Calculated properties

crystal  case  method  remark  result
a bilayer of WSSe (Se-W-S from the bottom) on WSe2 in AbA CaC stacking  sites lettered from the bottom, anions in capitals, strained to a common lattice  r2SCAN+rVV10  not checked against measurements  energy relative to AbA BcB stacking -0.05 meV per unit cell; interlayer spacing d (between the facing atomic planes) 3.311 angstrom; potential step ΔV (upper minus lower vacuum) -661.7 mV; wavenumber of the rigid-layer shear mode 14.0 cm^-1; interlayer breathing frequency ω_LB in the rigid-layer model 25.1 cm^-1; interlayer electron transfer (bottom to top) -1.29 ×10¹² cm⁻²
bilayer of MoSSe (S-Mo-Se from the bottom) with its upper layer shifted 7/12 of the cell's long diagonal from AbA AbA stacking  sites lettered from the bottom, anions in capitals, AbA BcB is at 1/3  r2SCAN+rVV10  not checked against measurements  energy relative to AbA BcB stacking 13.12 meV per unit cell; interlayer spacing d (between the facing atomic planes) 3.255 angstrom; potential step ΔV (upper minus lower vacuum) 1426.7 mV
H-WSTe/MoSe2 heterobilayer with AbA CaC stacking (top layer S-W-Te from the bottom up)  stacking listed bottom to top, anions in uppercase, layers strained to a common in-plane lattice constant  optB86b-vdW  not checked against measurements; sensitive to the choice of valence shells  energy relative to AbA BcB stacking 6.73 meV per unit cell; interlayer spacing d (between the facing atomic planes) 3.088 angstrom
AA-stacked bilayer MoSe2 (parallel, AbA AbA)  ε_biaxial = -4%, registry given bottom first, anions in caps  rev-vdW-DF2  not checked against measurements; sensitive to the choice of valence shells  energy relative to AbA BcB stacking 64.24 meV per unit cell; interlayer spacing d (between the facing atomic planes) 3.788 angstrom
AA-stacked bilayer MoS2 (parallel, AbA AbA)  ε_biaxial = +4%, registry given bottom first, anions in caps  optB86b-vdW  not checked against measurements; sensitive to the choice of valence shells  energy relative to AbA BcB stacking 80.48 meV per unit cell; interlayer spacing d (between the facing atomic planes) 3.638 angstrom
bilayer of WSSe (Se-W-S from the bottom) on MoSSe (Se-Mo-S from the bottom) in AbA CaC stacking  stacking listed bottom to top, anions in uppercase, layers strained to a common in-plane lattice constant  HSE06-D3(BJ) on r2SCAN+rVV10 geometries  not checked against measurements; sensitive to the layer spacing, which this method didn't relax  energy relative to AbA BcB stacking -12.82 meV per unit cell
midpoint geometry between the AbA-BcB and AbA-CaC stacking orders of R-type bilayer WS2  ε_biaxial = +2%, registry given bottom first, anions in caps  HSE06-D3(BJ) on r2SCAN+rVV10 geometries  not checked against measurements; sensitive to the layer spacing, which this method didn't relax  energy relative to AbA BcB stacking 26.62 meV per unit cell
parallel bilayer of H-MoTe2 with its upper layer shifted 5/12 of the cell's long diagonal from AbA AbA stacking  sites lettered from the bottom, anions in capitals, AbA BcB is at 1/3  r2SCAN+rVV10  not checked against measurements  energy relative to AbA BcB stacking 10.49 meV per unit cell; interlayer spacing d (between the facing atomic planes) 3.645 angstrom; potential step ΔV (upper minus lower vacuum) -33.2 mV